Calculated properties

According to r²SCAN, a Ga atom (bonded to 4 O; 3.32 Å from the defect) at an O vacancy holding two H (charge +2; as one H on metal and a hydroxyl; the missing O was bonded to 1 Ga and 2 Zn; nearest metals Ga at 1.8 Å, Zn at 2.5 Å, Zn at 2.8 Å, In at 3.1 Å and Ga at 3.7 Å) in amorphous InGaZnO4 with a low mass density of 4.75 g cm⁻³ (remark: such values missed their lab check; a learned potential made the glass) has a quadrupole coupling C_Q of ⁷¹Ga of 20.2 MHz and a field-gradient asymmetry η of 0.74. At the HSE level, Sn substitutional at the Mo site of freestanding single-layer 2H-MoSe2 (remark: not checked against measurements) shows a formation energy when neutral (from α-Sn and bcc Mo) of 4.67 eV. At the r²SCAN+rVV10//rev-vdW-DF2 level, NiCl* + * → Ni* + Cl* on Si-terminated NiSi2(111), with * a surface site (remark: the same calculation in rev-vdW-DF2 missed its lab check) shows an activation barrier from the adsorbed reactant of 1.21 eV. At the r²SCAN + harmonic transition-state theory level, dangling bond on a silicon atom with two Si and one O nearest neighbors, in the vicinity of the interface of the Si(001)/SiO2/HfO2 stack (0.6 Å into the Si from interface 1, the upper (001) face of Si against SiO2, total charge 0, reaction: Si-H → bare Si + H on a nearby anion) (remark: one path at one site in one model; only H's modes are counted; no tunnelling; the same calculation in HSE06 missed its lab check) shows a kinetic isotope effect on the forward rate, hydrogen over deuterium (at 125 °C) of 0.7 and a kinetic isotope effect on the forward rate, hydrogen over deuterium (at 400 °C) of 0.9. At the HSE06 + transition-state theory with a kT/h prefactor level, nitrogen vacancy near the SiO2/GaN(1-100) interface (0.5 Å into the GaN from interface 1, total charge +1, reaction: the N vacancy + H2 → 2 H on its cations) (remark: one path at one site in one model; may include a change elsewhere in the stack; the reactants have a lower arrangement; the start differs between HSE06 and r2SCAN; not checked against measurements) shows a log10 of the zero-point-corrected forward rate per second (at 125 °C) of 8.7 and a log10 of the zero-point-corrected forward rate per second (at 400 °C) of 10.7. According to r²SCAN, heavily doped SiGe (F-43m) with 1.56% substitution of Si by Al ([Al] = 3.7×10²⁰ cm⁻³) (ordered alloy, periodic array of neutral dopants, at the undoped r2SCAN lattice, no spin-orbit coupling) (remark: the same calculation in HSE06 missed its lab check) has an optical effective mass (undoped host with as many holes in rigid bands) of 0.298 m_e and a unscreened plasma energy (undoped host with as many holes in rigid bands) of 1.30 eV. At the HSE level, an In atom occupying a Hf lattice site (InHf) in monoclinic HfO2 (charge +1, spin 1, about C1 symmetry, nucleus: O with 3 Hf at 2.10 to 2.15 Å and 1 O at 2.32 Å, 5.04 Å from the atom with the most spin) (remark: a lower, rearranged state exists) shows an isotropic ¹⁷O hyperfine coupling a of -24.9 MHz, an axial ¹⁷O hyperfine coupling b (A∥ = a + 2b) of -26.9 MHz, a quadrupole coupling eQVzz/h of ¹⁷O of -5.10 MHz, a field-gradient asymmetry η of 0.28, a net spin on the atom (in its Voronoi cell) of 0.329 electrons and a net s spin on the atom (in its PAW sphere) of 0.008 electrons. According to HISS, a gallium dangling bond back-bonded to three nitrogen atoms near the interface of Si3N4 on polar Al0.25Ga0.75N faces (0.6 Å into the Al0.25Ga0.75N from interface 1, the metal face, (0001), of Al0.25Ga0.75N against Si3N4, total charge 0, reaction: Ga-H + H′2 → Ga-H′ + HH′) (remark: one path at one site in one model; the bonds that change differ from those named; not checked against measurements) has an energy of the initial state relative to the neutral passivated site alone and H2 in the gas of 0.88 eV, an energy of the transition state relative to the neutral passivated site alone and H2 in the gas of 1.70 eV and an energy of the final state relative to the neutral passivated site alone and H2 in the gas of 0.88 eV.